{"formula": "gadolinium yttrium oxide GdY7O12", "sg": "I2_12_12_1", "case": "at a temperature of 600 K", "xc": "DFT-r2SCAN", "frequency below which heat is carried in 100 nm grains (50%) [cm-1]": 68, "frequency below which heat is carried in 100 nm grains (90%) [cm-1]": 165}
{"formula": "KNaGeO3", "sg": "Pna21", "case": "at 300 K", "xc": "DFT-r2SCAN", "frequency below which heat is carried in 100 nm grains (50%) [cm-1]": 57, "frequency below which heat is carried in 100 nm grains (90%) [cm-1]": 358}
{"formula": "BeCdSn2As4", "sg": "I-4", "case": "at 300 K", "xc": "r2SCAN+rVV10", "frequency below which heat is carried in 100 nm grains (50%) [cm-1]": 54, "frequency below which heat is carried in 100 nm grains (90%) [cm-1]": 120}
{"formula": "LiBC", "sg": "P63/mmc", "case": "at 300 K", "xc": "DFT-r2SCAN", "frequency below which heat is carried in 100 nm grains (50%) [cm-1]": 339, "frequency below which heat is carried in 100 nm grains (90%) [cm-1]": 721}
{"formula": "iridium(III) sulfide", "sg": "Pbcn", "case": "at a temperature of 600 K", "xc": "DFT-r2SCAN", "frequency below which heat is carried in 100 nm grains (50%) [cm-1]": 92, "frequency below which heat is carried in 100 nm grains (90%) [cm-1]": 149}
{"formula": "CuSe2Br", "sg": "P2_1/c", "case": "at a temperature of 300 K", "xc": "r2SCAN+rVV10", "frequency below which heat is carried in 100 nm grains (50%) [cm-1]": 31, "frequency below which heat is carried in 100 nm grains (90%) [cm-1]": 71}
{"formula": "gadolinium yttrium oxide Gd3YO6", "sg": "R-3", "case": "at a temperature of 300 K", "xc": "DFT-r2SCAN", "frequency below which heat is carried in 100 nm grains (50%) [cm-1]": 70, "frequency below which heat is carried in 100 nm grains (90%) [cm-1]": 149}
{"formula": "half-Heusler TiRhBi", "case": "at a temperature of 300 K", "xc": "DFT-r2SCAN", "frequency below which heat is carried in 100 nm grains (50%) [cm-1]": 65, "frequency below which heat is carried in 100 nm grains (90%) [cm-1]": 164}
{"formula": "Sr2Cu(BO3)2", "sg": "P21/c", "case": "at 300 K", "xc": "DFT-r2SCAN", "frequency below which heat is carried in 100 nm grains (50%) [cm-1]": 64, "frequency below which heat is carried in 100 nm grains (90%) [cm-1]": 164}
{"formula": "Mg6NiMnO8", "sg": "P4/mmm", "case": "at 300 K", "xc": "r2SCAN+U", "frequency below which heat is carried in 100 nm grains (50%) [cm-1]": 168, "frequency below which heat is carried in 100 nm grains (90%) [cm-1]": 350}
{"formula": "barium iron tantalate", "sg": "Fm-3m", "case": "at a temperature of 300 K", "xc": "r2SCAN+U", "frequency below which heat is carried in 100 nm grains (50%) [cm-1]": 119, "frequency below which heat is carried in 100 nm grains (90%) [cm-1]": 330}
{"formula": "bismuth aluminum selenide BiAlSe", "sg": "P2_1/m", "case": "at a temperature of 300 K", "xc": "r2SCAN+rVV10", "frequency below which heat is carried in 100 nm grains (50%) [cm-1]": 45, "frequency below which heat is carried in 100 nm grains (90%) [cm-1]": 156}
{"formula": "BaCrP2O7", "sg": "P-1", "case": "at a temperature of 300 K", "xc": "r2SCAN+U", "frequency below which heat is carried in 100 nm grains (50%) [cm-1]": 63, "frequency below which heat is carried in 100 nm grains (90%) [cm-1]": 335}
{"formula": "lithium niobite", "sg": "R3m", "case": "at a temperature of 300 K", "xc": "DFT-r2SCAN", "frequency below which heat is carried in 100 nm grains (50%) [cm-1]": 172, "frequency below which heat is carried in 100 nm grains (90%) [cm-1]": 311}
{"formula": "lanthanum yttrium indium oxide La2YInO6", "sg": "P2_1/c", "case": "at a temperature of 300 K", "xc": "DFT-r2SCAN", "frequency below which heat is carried in 100 nm grains (50%) [cm-1]": 63, "frequency below which heat is carried in 100 nm grains (90%) [cm-1]": 240}
{"formula": "Sr2ZnMnO2S2", "sg": "P3m1", "case": "at a temperature of 300 K", "xc": "DFT-r2SCAN", "frequency below which heat is carried in 100 nm grains (50%) [cm-1]": 79, "frequency below which heat is carried in 100 nm grains (90%) [cm-1]": 168}